Calculated properties

r2SCAN+rVV10 run on monoclinic Ba2Cu2USe5 (C2/m, monoclinic) finished: distance between the nearest copper and selenium atoms = 2.42 Å, distance between the nearest uranium and selenium atoms = 2.81 Å, distance between the nearest barium and selenium atoms = 3.18 Å
r2SCAN+U run on monoclinic SrCr(AsO4)2 (C2/m, monoclinic) finished: distance between the nearest arsenic and oxygen atoms = 1.65 Å, distance between the nearest chromium and oxygen atoms = 1.84 Å, distance between the nearest strontium and oxygen atoms = 2.56 Å
r2SCAN+rVV10 run on Ge(SO4)2 (C2/c) finished: distance between the nearest sulfur and oxygen atoms = 1.41 Å, distance between the nearest germanium and oxygen atoms = 1.85 Å
r2SCAN+rVV10 run on orthorhombic Cs2Au2TiTe4 (C222, orthorhombic) finished: distance between the nearest titanium and tellurium atoms = 2.65 Å, distance between the nearest gold and tellurium atoms = 2.74 Å, distance between the nearest cesium and tellurium atoms = 3.81 Å
r2SCAN+rVV10 run on orthorhombic Hg3CdSe4 (Pmn2_1, orthorhombic) finished: distance between the nearest cadmium and selenium atoms = 2.64 Å, distance between the nearest mercury and selenium atoms = 2.66 Å
r2SCAN+U run on orthorhombic CoFeCrO4 (Imma, orthorhombic) finished: distance between the nearest iron and oxygen atoms = 1.88 Å, distance between the nearest chromium and oxygen atoms = 1.98 Å, distance between the nearest cobalt and oxygen atoms = 2.06 Å
r2SCAN run on CaAs2 (P21/m) finished: shortest As–As distance = 2.50 Å, distance between the nearest calcium and arsenic atoms = 3.04 Å
r2SCAN run on BiMg2O4 (Fd-3m) finished: distance between the nearest magnesium and oxygen atoms = 2.10 Å, distance between the nearest bismuth and oxygen atoms = 2.12 Å